Simulation summary

At the MACE-MPA-0 (machine-learned potential) level, ordered Sn0.5Ge0.5Si2N4 in Pm shows a longitudinal speed of sound in a polycrystal of 8.078 km/s, a transverse speed of sound in a polycrystal of 4.370 km/s and an elastic Debye temperature of 637.2 K. According to r2SCAN meta-GGA, BaPdMnGa in Cm has a volume of 25.0 Å³/atom. According to TASK, the (010) facet of K2HgCl4 in C2/m (4.2 Å film) has an ionization potential of 7.42 eV. According to r2SCAN meta-GGA, Cu4InSn2Bi in Pmm2 has a mean distance from In to its 6 nearest neighbours of 2.761 Å. According to HSE06 hybrid DFT, the (010) facet of CdTe in Pbca (13.8 Å film) has a theoretical band gap of 2.18 eV. In the lab, bulk CdTe (phase not stated) shows a band gap of 1.5 eV (rounded value). According to GAM, the (110) surface of TiNi3Zn2 in P4/mmm (5.8 Å film) has a density of states within about 0.2 eV of the Fermi level of 0.610 states/eV per atom. At the HSE06 hybrid DFT level, a Sn-for-Ta substitution in TaMoN in P4/nmm (1 in 8) shows a substitution energy of 4.91 eV. According to DFT-LDA, a neutral P vacancy (site 4 of 4) in P in Amm2 (24-atom cell, from the pure elements) (remark: doubtful: it includes the strain energy of another functional's geometry) has a formation energy of 1.78 eV. According to PET-OMat-S (machine-learned potential), the (110) facet of PtCuAl in F-43m (6.1 Å film) has a surface energy of 1.13 J/m2. According to MS1, a neutral Si-on-Au antisite defect (8-fold site) in CaAu6Si2 in P4/mmm (36-atom cell, from the pure elements) (remark: doubtful: it includes the strain energy of another functional's geometry) has a formation energy of 0.86 eV. At the optB88-vdW level, ZrRu2Si2 in I4/mmm shows a density of states within about 0.4 eV of the Fermi level of 0.436 states/eV per atom. According to HSE06 hybrid DFT, Mg3V2O8 in Cmce has a theoretical widest gap near the Fermi level of 5.103 eV and a theoretical gap between filled and empty levels of 5.103 eV. Experimentally, it has an optical gap of 3.85 eV (fundamental absorption boundary, optical absorption). At the r2SCAN meta-GGA level, a 2D slab of SbP in P-1 (1 layer) shows a density of states within about 0.2 eV of the Fermi level of 0.115 states/eV per atom. At the r2SCAN meta-GGA level, a Sb-for-Pd substitution in BaPdCl4 in Pbcn (1 in 4) shows a lattice constant a of 7.204 Å, a lattice constant b of 12.96 Å, a lattice constant c of 7.293 Å, a mean distance from the doped site to its 4 nearest neighbours of 2.603 Å and a change in volume per atom of 3.389 %. At the optB88-vdW level, PdPt11Te6 in P1 (close pair) (remark: doubtful: it includes the strain energy of another functional's geometry) shows an interaction energy of the pair (negative for attraction) of 0.183 eV. At the r2SCAN meta-GGA level, the (001) facet of Ag6Al in C2/m (18.8 Å film) shows a surface energy of 1.11 J/m2.